[PBEsol ΔSCF on r2SCAN+rVV10 geometries] clean m-HfO2(001), surface Hf atom (bonded to 6 O; 0.9 Å below the adsorbate-free surface's top heavy atom) beside reacted acetylacetone (enol) (split into C5H7O2 (on Hf) and H (on O)), surface coverage 0.95 nm⁻² (remark: its lab check passed, but had no case like this; the surface is metastable, as it has a lower form; other products may be lower; less sure for a transition metal in a compound): XPS chemical shift of Hf 4f7/2 from the substrate component = -0.07 eV